Calculations on a 2D slab of zirconium(IV) sulfide (ZrS2) (isotropic in-plane strain of +1%) with DFT (PBE) yield a valence band maximum below the vacuum level of 6.52 eV.
With DFT (PBEsol), we obtain for a 2D slab of arsenic(III) sulfide (As2S3) (-2% in-plane uniaxial strain perpendicular to the shortest lattice vector) a valence band maximum below the vacuum level of 5.72 eV.